DFT results

Compound	Space group	Case	measured	Theory	Remark	Result
InGaZnO4	P2/m	W on In's site next to a vacancy of Ga, Ga and Zn ordered in rows, charge +2, spin 1, on the In site with 6 O at a mean 2.19 Å, about C1 symmetry, nucleus: Ga with 5 O at 1.86 to 2.17 Å, 4.01 Å from the atom with the most spin	-	r2SCAN on HSE06 geometries	the isotropic part lacks core polarization; in a test radical the isotropic part was over 25% off the all-electron value	Fermi contact term for ⁶⁹Ga -45.2 MHz; Ga-69 dipolar hyperfine constant A_dip (A∥ = A_iso + 2A_dip) -0.55 MHz
(101)-oriented alpha-cristobalite SiO2 with a silanol number of 4.9 OH/nm2 (all single silanols)	-	reaction O-H* + SiH3(NMe2) → O-SiH3* + HNMe2 (first ligand exchange), cell area 1.63 nm²	-	transition-state theory on HSE06-D3(BJ)//r2SCAN+rVV10 with a ωB97M-V cluster correction	r2SCAN+rVV10 missed its lab check on barriers	lg(r/s⁻¹) per vacant site for reaction from the gas phase at 100 °C and 1 Torr 3.7; lg(r/s⁻¹) per vacant site for reaction from the gas phase at 200 °C and 1 Torr 2.9; lg(r/s⁻¹) per vacant site for reaction from the gas phase at 300 °C and 1 Torr 2.4; lg(r/s⁻¹) per vacant site for reaction from the gas phase at 400 °C and 1 Torr 2.0; log10 of the rate constant (s⁻¹) for reaction from the adsorbed state at 100 °C 6.3; log10 of the rate constant (s⁻¹) for reaction from the adsorbed state at 200 °C 7.3
vacuum-separated HfO2 (001) slab containing 6 cation layers and constructed from the monoclinic structure (space group P21/c)	-	each surface carrying 1 added H2O per 26 Å²	-	r2SCAN+rVV10	not checked against measurements	average Bader charge per cation in cation layer 1 from each surface, both sides averaged 2.63 e; average Bader charge per cation in cation layer 2 from each surface, both sides averaged 2.65 e; average Bader charge per cation in cation layer 3 from each surface, both sides averaged 2.65 e
c-Si	-	Be_{Si} center, lowest formation energy configuration for each q	Si (Fd-3m): defect level above the valence band = 0.42 eV (for Be, acceptor)	DFT-r2SCAN	the spin is unsure	charge-state transition level (0/−) referenced to the VBM 0.02 eV; rate of change with pressure of ET − EV for the (0/-1) level -4 meV/GPa; ∂(E_CBM − ε(0/-1))/∂P -14 meV/GPa